DFT results

Calculations on AcNb2O7Tl (P4/mmm, No. 123) with DFT-r2SCAN yield a basal-plane hole effective mass of 1.4 m_e. With r²SCAN+rVV10, we obtain for C6H8N4O4 (Cc, No. 9) an effective hole mass 9° away from the [101] direction of 5.8 m_e and an effective hole mass 22° away from the [10−1] direction of 15 m_e. With DFT-r2SCAN, we obtain for LiNaSe4Tb2 (Imma, No. 74) a m*h,a of 0.79 m_e, a hole effective mass along c of 1.1 m_e and a hole eff. mass (b direction) of 1.4 m_e. Calculations on Pb4Zr3TiO12 (PZT 75/25) (Pm, No. 6) with DFT-r2SCAN yield a hole eff. mass (b direction) of 0.62 m_e, a mh* (4° from c*) of 0.69 m_e and a hole effective mass mh* at 4° from [100] of 1.5 m_e. Calculations on MnO8P2Sr (C2/m, No. 12) with r²SCAN+U yield a hole eff. mass (b direction) of 1.4 m_e, a mh* (33° from c) of 2.2 m_e and an effective mass of holes at 33° to the bc-plane normal of 19 m_e. With DFT-r2SCAN, we obtain for Nb2O7PbRb2 (Imm2, No. 44) a hole effective mass along c of 1.2 m_e and a m*h,a of 1.3 m_e. Calculations on Bi2SrTe4 (Cmcm, No. 63) with r²SCAN+rVV10 yield a hole effective mass along c of 0.36 m_e, a hole eff. mass (b direction) of 0.78 m_e and a m*h,a of 1.0 m_e. Calculations on GeSb4Se7 (P-3m1) with r²SCAN+rVV10 yield a basal-plane hole effective mass of 0.22 m_e and a hole effective mass along c of 0.29 m_e. With r²SCAN+U, we obtain for FeGaNiO4 (Imma, No. 74) a hole effective mass along c of 1.3 m_e, a m*h,a of 1.3 m_e and a hole eff. mass (b direction) of 3.5 m_e. With r²SCAN+rVV10, we obtain for C4H13Cl2N5O2 (C2/c) a mh* (6° from c*) of 3.7 m_e, a hole effective mass mh* at 6° from [100] of 5.8 m_e and a hole eff. mass (b direction) of 9.5 m_e. With DFT-r2SCAN, we obtain for INaO6Sr2 (P2_1/c, No. 14) a hole eff. mass (b direction) of 8.4 m_e, an effective hole mass 3° away from the [10−1] direction of 9.4 m_e and an effective mass of holes at 22° to the bc-plane normal of 14 m_e. With r²SCAN+U, we obtain for FeK3O3 (C2/m, No. 12) a hole eff. mass (b direction) of 5.5 m_e, an effective mass of holes at 16° to the bc-plane normal of 16 m_e and a mh* (16° from c) of 33 m_e. Calculations on NiMoF6 (R-3) with r²SCAN+U yield a basal-plane hole effective mass of 14 m_e and a hole effective mass along c of 16 m_e. With DFT-r2SCAN, we obtain for Am3NbO6 (P2_1/c, No. 14) a hole effective mass along c of 6.1 m_e and a hole eff. mass (b direction) of 20 m_e. Calculations on Co3FeO12Sr6 (C2, No. 5) with r²SCAN+U yield a hole eff. mass (b direction) of 3.1 m_e, a m*h,a of 4.0 m_e and an out-of-plane hole effective mass (⊥ ab) of 46 m_e. Calculations on LiB(OH)4 (lithium metaborate dihydrate) (Pbca, No. 61) with DFT-r2SCAN yield a m*h,a of 8.2 m_e, a hole effective mass along c of 12 m_e and a hole eff. mass (b direction) of 29 m_e.